Within ωB97M-V//ωB97X-D3(BJ), the reaction of SiH2F2 with H2 to form SiH3F and HF in the gas phase is found to have a reaction enthalpy at 298 K of 140.1 kJ/mol, a Gibbs energy of reaction at 100 °C and 1 bar of 133.1 kJ/mol, a Gibbs energy of reaction at 200 °C and 1 bar of 131.4 kJ/mol, a Gibbs energy of reaction at 300 °C and 1 bar of 130.0 kJ/mol and a Gibbs energy of reaction at 400 °C and 1 bar of 128.6 kJ/mol.
the gas-phase ligand exchange SiH2I2 + Al(N(CH3)2)3 → SiHI2N(CH3)2 + AlH(N(CH3)2)2 was studied in ωB97M-V//ωB97X-D3(BJ) (remark: not checked against measurements), where its reaction enthalpy at 298 K equals 2.4 kJ/mol, its Gibbs energy of reaction at 100 °C and 1 bar equals -6.3 kJ/mol, its Gibbs energy of reaction at 200 °C and 1 bar equals -8.5 kJ/mol, its Gibbs energy of reaction at 300 °C and 1 bar equals -10.6 kJ/mol and its Gibbs energy of reaction at 400 °C and 1 bar equals -12.7 kJ/mol.
Within ωB97M-V//ωB97X-D3(BJ), gas-phase silyl group transfer between CuI and Si2Cl6 producing Cu(SiCl3) and SiCl3I (remark: not checked against measurements) is found to have a reaction enthalpy at 298 K of 20.5 kJ/mol, a Gibbs energy of reaction at 100 °C and 1 bar of 11.7 kJ/mol, a Gibbs energy of reaction at 200 °C and 1 bar of 8.6 kJ/mol, a Gibbs energy of reaction at 300 °C and 1 bar of 5.5 kJ/mol and a Gibbs energy of reaction at 400 °C and 1 bar of 2.3 kJ/mol.
the reaction of Ru(NH2)2F3 with NH3 to form Ru(NH2)3F2 and HF in the gas phase was studied in ωB97M-V//ωB97X-D3(BJ) (remark: this method missed its lab check on transition metals' reaction enthalpies), where its reaction enthalpy at 298 K equals -1.2 kJ/mol, its Gibbs energy of reaction at 100 °C and 1 bar equals -2.9 kJ/mol, its Gibbs energy of reaction at 200 °C and 1 bar equals -3.4 kJ/mol, its Gibbs energy of reaction at 300 °C and 1 bar equals -4.1 kJ/mol and its Gibbs energy of reaction at 400 °C and 1 bar equals -5.0 kJ/mol.
Within PW6B95-D3(BJ)//ωB97X-D3(BJ), the gas-phase reaction HfCl4 + SiH3OSiOSiH3 → Hf(SiCl(OSiH3)2)Cl3 (second reactant: a molecular model of a twofold Si, which is a silylene; surface modeled: silica) (remark: not checked against measurements; the new group bends back onto the metal, which a surface may not allow) is found to have a reaction enthalpy at 298 K of -51.1 kJ/mol.
the vapor-phase conversion of RhH(PF3)3 into RhH2I(PF3)3 via HI oxidative addition was studied in PBE0-D3(BJ)//ωB97X-D3(BJ) (remark: the same calculation in ωB97M-V missed its lab check on transition metals' reaction enthalpies), where its reaction enthalpy at 298 K equals -113.8 kJ/mol.
Within PBE0-D3(BJ)//ωB97X-D3(BJ), the reaction of SiHF(CH3)2 with HF to form SiHF2CH3 and CH4 in the gas phase is found to have a reaction enthalpy at 298 K of -143.3 kJ/mol.
the gas-phase abstraction RhH(PF3)4 + CH3 → Rh(PF3)4 + CH4 was studied in r2SCAN-D4//ωB97X-D3(BJ) (remark: the same calculation in ωB97M-V missed its lab check on transition metals' reaction enthalpies), where its reaction enthalpy at 298 K equals -105.6 kJ/mol.
Within PBE0-D3(BJ)//ωB97X-D3(BJ), the gas-phase reaction Hf(CH3O)3Cp + SiH(OSiH3)3 → HfH(CH3O)3 + Si(OSiH3)3(cyclo[CHCHCHCHCH]) (second reactant: a molecular model of a hydride; surface modeled: silica) (remark: not checked against measurements) is found to have a reaction enthalpy at 298 K of 128.9 kJ/mol.
Within ωB97M-V//ωB97X-D3(BJ), the gas-phase ligand exchange AlHCl2 + SiH4 → AlH2Cl + SiH3Cl (remark: not checked against measurements) is found to have a reaction enthalpy at 298 K of 70.0 kJ/mol, a Gibbs energy of reaction at 100 °C and 1 bar of 65.9 kJ/mol, a Gibbs energy of reaction at 200 °C and 1 bar of 64.8 kJ/mol, a Gibbs energy of reaction at 300 °C and 1 bar of 63.6 kJ/mol and a Gibbs energy of reaction at 400 °C and 1 bar of 62.5 kJ/mol.
the gas-phase formation of Ti(CH3)F3 and Ga(CH3)2F from TiF4 and Ga(CH3)3 via ligand exchange was studied in PBE0-D3(BJ)//ωB97X-D3(BJ) (remark: not checked against measurements), where its reaction enthalpy at 298 K equals 57.7 kJ/mol.
Within r2SCAN-D4//ωB97X-D3(BJ), the addition reaction CrO2Cl2 + N2H4 → CrO(NH2NH)(OH)Cl2 in the gas phase (remark: not checked against measurements; spin-contaminated; hybrids probably favor this open-shell state too much) is found to have a reaction enthalpy at 298 K of -92.3 kJ/mol.